DFT results

r2SCAN+rVV10 run on GeIn4STe6 (space group No. 164), (0001)-plane biaxial strain: -3% finished: relative change in the (0001) interplanar spacing = 2.822 %
DFT (PBEsol) run on KSrCO3F (space group No. 187), (0001)-plane biaxial strain: -3% finished: relative change in the (0001) interplanar spacing = 1.163 %
r2SCAN meta-GGA run on MgCdZn2S4 (space group No. 160), (0001)-plane biaxial strain: -1.5% finished: relative change in the (0001) interplanar spacing = 1.129 %
r2SCAN+rVV10 run on SiBi4Te7 (space group No. 164), (0001)-plane biaxial strain: -1.5% finished: relative change in the (0001) interplanar spacing = 1.601 %
r2SCAN meta-GGA run on Si3GeSn2 (space group No. 156), (0001)-plane biaxial strain: -1% finished: relative change in the (0001) interplanar spacing = 0.345 %
r2SCAN meta-GGA run on YPdGa (space group No. 189), (0001)-plane biaxial strain: -0.8% finished: relative change in the (0001) interplanar spacing = 0.898 %
r2SCAN meta-GGA run on Li3N (space group P6/mmm), +2% biaxial strain in the (0001) plane finished: relative change in the (0001) interplanar spacing = -0.176 %
r2SCAN meta-GGA run on CdHg3Zn3Te7 (space group No. 160), (0001)-plane biaxial strain: +1.2% finished: relative change in the (0001) interplanar spacing = -0.831 %
r2SCAN meta-GGA run on SnGe4S3Te2 (space group No. 160), (0001)-plane biaxial strain: +1.6% finished: relative change in the (0001) interplanar spacing = -2.463 %
HSE06 hybrid DFT run on Sn4Si3Ge (space group No. 156), (0001)-plane biaxial strain: +0.75% finished: relative change in the (0001) interplanar spacing = -0.254 %
r2SCAN meta-GGA run on BaLuP2O8 (space group P-3m1), +1% biaxial strain in the (0001) plane finished: relative change in the (0001) interplanar spacing = -0.860 %
r2SCAN meta-GGA run on In4NPSb2 (space group R3m), -3% biaxial strain in the (0001) plane finished: relative change in the (0001) interplanar spacing = 2.051 %
r2SCAN meta-GGA run on CdAg3 (space group No. 194), (0001)-plane biaxial strain: -0.75% finished: relative change in the (0001) interplanar spacing = 1.027 %
r2SCAN meta-GGA run on YTa7O19 (space group No. 188), (0001)-plane biaxial strain: +0.5% finished: relative change in the (0001) interplanar spacing = -0.267 %
r2SCAN meta-GGA run on Mn3Fe2Co2 (space group No. 160), (0001)-plane biaxial strain: -0.5% finished: relative change in the (0001) interplanar spacing = 0.221 %
r2SCAN meta-GGA run on Nb2Ti3V4 (space group No. 164), (0001)-plane biaxial strain: +1% finished: relative change in the (0001) interplanar spacing = -1.141 %
r2SCAN meta-GGA run on 21H-SiC (space group No. 156), (0001)-plane biaxial strain: -3% finished: relative change in the (0001) interplanar spacing = 0.578 %
r2SCAN meta-GGA run on Zr3IrCoNiAl3 (space group No. 174), (0001)-plane biaxial strain: +3.6% finished: relative change in the (0001) interplanar spacing = -5.407 %
HSE06 hybrid DFT run on K2NaYCl6 (space group No. 148), (0001)-plane biaxial strain: +1.5% finished: relative change in the (0001) interplanar spacing = -1.423 %
r2SCAN meta-GGA run on Ge4Si7C (space group No. 156), (0001)-plane biaxial strain: +0.75% finished: relative change in the (0001) interplanar spacing = -0.275 %
HSE06 hybrid DFT run on Cd2Zn3S2Te3 (space group No. 160), (0001)-plane biaxial strain: -2% finished: relative change in the (0001) interplanar spacing = 1.358 %
r2SCAN+rVV10 run on SnSiTe3 (space group No. 162), (0001)-plane biaxial strain: -1.5% finished: relative change in the (0001) interplanar spacing = 1.328 %
r2SCAN+D3(BJ) run on HfSnSe4 (space group P-3m1), +1% biaxial strain in the (0001) plane finished: relative change in the (0001) interplanar spacing = -0.565 %
HSE06+D3 run on β-As2Te3 (space group No. 166), (0001)-plane biaxial strain: +2.25% finished: relative change in the (0001) interplanar spacing = -2.804 %
r2SCAN meta-GGA run on Cd5S4Se (space group No. 160), (0001)-plane biaxial strain: -0.5% finished: relative change in the (0001) interplanar spacing = 0.462 %
rev-vdW-DF2 run on Sb4Se3 (space group R-3m), -1.5% biaxial strain in the (0001) plane finished: relative change in the (0001) interplanar spacing = 2.010 %
r2SCAN meta-GGA run on HfCoNiSi3 (space group No. 160), (0001)-plane biaxial strain: +0.5% finished: relative change in the (0001) interplanar spacing = -0.447 %
r2SCAN meta-GGA run on Ga4Al2As3Sb3 (space group No. 156), (0001)-plane biaxial strain: +1.5% finished: relative change in the (0001) interplanar spacing = -0.646 %
HSE06+D3 run on Bi5SbS4Te5 (space group No. 156), (0001)-plane biaxial strain: +1% finished: relative change in the (0001) interplanar spacing = -1.021 %
r2SCAN+D3(BJ) run on BiSnPS6 (space group R3), +1.5% biaxial strain in the (0001) plane finished: relative change in the (0001) interplanar spacing = -1.763 %
r2SCAN+D3(BJ) run on NbSn2S2Se4 (space group No. 156), (0001)-plane biaxial strain: -1.2% finished: relative change in the (0001) interplanar spacing = 0.583 %
HSE06 hybrid DFT run on Mg2PbCl6 (space group No. 162), (0001)-plane biaxial strain: -1.5% finished: relative change in the (0001) interplanar spacing = 1.788 %